Calculations on a free-standing (110) film of 5 cation layers cut from cubic (Fm-3m) HfO2 (bare, held to its symmetry) with r2SCAN+rVV10 (remark: not checked against measurements; keeps its phase only while its symmetry is held; the k-mesh can miss a band edge) yield a mean electron affinity χ of the two faces, referenced to the bulk conduction band minimum of 1.32 eV.